Calculated properties

r²SCAN predicts that Co5Zn2GeB2 [P4/mbm] has a formation enthalpy of -0.1 eV atom⁻¹.

r²SCAN+rVV10 gives RbCaNpBr6 [#163] a formation enthalpy of -2.1 eV atom⁻¹.

r²SCAN gives YCo2AlC [#63] a formation enthalpy of -0.3 eV atom⁻¹.

r²SCAN predicts that La2FeGe2 [#12] has a formation enthalpy of -0.7 eV atom⁻¹.